Simulation summary

| Formula | Space group | Functional | Remark | Result |
|---|---|---|---|---|
| RbAgThCl6 | P-31c | DFT-HSE06 | - | calculated E_gap 5.28 eV |
| Ca3Mg2 | P4/mbm | DFT-r2SCAN | - | volume per atom 35.0 Å³/atom |
| Cd(BF4)I | C2/m | r2SCAN+rVV10 | - | in-plane electron effective mass 0.61 m_e; DOS effective mass md* of the conduction band 0.59 m_e; NC (300 K) 1.1e+19 per cm³; energy offset of the second conduction band from the first 0.81 eV; hole effective mass 3.5 m_e; hole effective mass parallel to the layers 2.9 m_e |
| V4Mo3Cr | P4/mmm | DFT-r2SCAN | - | 3d-projected local density of states at the Fermi level per eV per vanadium atom 0.74; 4d-projected local density of states at the Fermi level per eV per molybdenum atom 0.52; 3d-projected local density of states at the Fermi level per eV per chromium atom 0.67 |
| SrBi2F8 | C2/m | DFT-r2SCAN | elastically unstable | elastic constant C44 8.5 GPa; elastic constant C55 28.3 GPa; elastic constant C66 -24.4 GPa; elastic constant C15 2.2 GPa; elastic constant C25 1.1 GPa; elastic constant C35 -11.1 GPa |
| BiNi2BP2O10 | P21/m | r2SCAN+U | - | Vzz at the Bi nucleus -66.6 ×10²¹ V/m²; Bi quadrupolar asymmetry parameter ηQ 0.38; unsigned quadrupole coupling constant (QCC) of Bi 679 MHz; highest NQR transition frequency for Bi 112 MHz; Vzz at the Ni nucleus 3.96 ×10²¹ V/m²; Ni quadrupolar asymmetry parameter ηQ 0.93 |
| Y2InP | R-3m | r2SCAN+rVV10 | - | bulk modulus 66 GPa |
| CsClF4 | I4/mcm | DFT-r2SCAN | - | electron effective mass 2.30 m_e |
| AgCuGe2Te4 | Fmm2 | r2SCAN+rVV10 | - | real permittivity ε′ at 633 nm 7.0; imaginary part of the dielectric constant at a wavelength of 633 nm 6.2 |
| Cs2MnF4 | I4/mmm | r2SCAN+U | - | electron effective mass 0.45 m_e |
| CuNpCl6 | C2/m | DFT-HSE06 | - | calculated E_gap 2.50 eV |
| NbPd9Al2 | P4/mmm | DFT-r2SCAN | - | product of resistivity and electron mean free path along the least favourable axis 29.2 ×10⁻¹⁶ Ω m² |